When Mg4ZnCd3Ga4 [P-43m] is calculated with PBEsol, the mean atomic volume is 21 Å³ per atom. We ran r2SCAN on K4H3Br [Pmmm] and found that its mean electronic dielectric constant ε∞ is 2.528 and its long-wavelength index of refraction (isotropic average) is 1.590. When HgCs2ClBr3 [Immm] is calculated with PET-OMAD-S (machine-learned potential), the mean atomic volume is 37 Å³ per atom. When Cu2VTeS3 [Cm] (-0.75% biaxial strain in the (001) plane) is calculated with r²SCAN+D3(BJ), the d_max from Te to its first coordination shell is 2.548 Å and the ε⊥ (normal to the (001) plane) is 0.808 %. We ran PBEsol on rock-salt SnTe (+2% biaxial strain in the (111) plane) and found that its elastic strain energy is 4.887 meV atom⁻¹ and its average in-plane normal stress (+ tensile, − compressive) is 1.327 GPa. When ScGeTe [P4/nmm] is calculated with r2SCAN, the DOS within ~0.2 eV of EF is 0.428 states/eV per atom. We ran LDA on Pb3SnC2Ge2 [Pmm2] (+1.6% biaxial strain in the (001) plane, other dimensions held) and found that its DOS within ~0.2 eV of EF is 0.273 states/eV per atom. When SnTi2 [P6_3/mmc] is calculated with r²SCAN+SOC, the formation energy per atom is -0.4 eV/atom. When FePt2Cu [P4/mmm] is calculated with HISS, the calculated band gap is 0.0 eV. When ordered SnSe0.5S1.5 [R-3m] (+2.4% biaxial strain in the (0001) plane, other dimensions held) is calculated with r2SCAN, the lowest zone-center optical phonon frequency (negative if imaginary) is 59.91 cm-1. We ran r2SCAN on Ga2Ni2MgLa [P-3m1] and found that its formation energy per atom is -0.5 eV/atom. We ran HSE06 on LiHfPtIn [F-43m] (on the lattice of LiHfPtAl) and found that its calculated band gap is 1.7 eV. We ran PBEsol on Na2KSb [Fm-3m] (+1.6% biaxial strain in the (001) plane, other dimensions held) and found that its elastic strain energy is 1.615 meV atom⁻¹ and its average in-plane normal stress (+ tensile, − compressive) is 0.697 GPa. We ran r2SCAN on Ga2Pt2ScLa [P-3m1] and found that its DOS within ~0.2 eV of EF is 0.586 states/eV per atom, its unscreened plasma energy averaged over polarisation directions is 4.176 eV, its bare in-plane plasma frequency ωp,ab is 4.285 eV, its Drude plasma energy ħω_p along the c axis is 3.949 eV, its (ρλ)_avg over directions is 15.14 10⁻¹⁶ Ω m² and its product of resistivity and electron mean free path in the ab plane is 15.98 10⁻¹⁶ Ω m². We ran HSE06 on C15 Cr2Nb (-0.8% uniaxial strain along [001]) and found that its calculated band gap is 0.0 eV. We ran PBEsol on GaAl3B2As6 [P3m1] and found that its mean atomic volume is 20 Å³ per atom.